Task: estimate the DFT-r2SCAN result for AlPtSi (P4/nmm).
Answer: theoretical density 8.479 g/cm³, average nearest-neighbor distance 2.497 angstrom, a-axis length 4.148 angstrom, unit cell dimension c 5.694 angstrom and mean bond length between the Al site and its 10 nearest neighbours 2.774 angstrom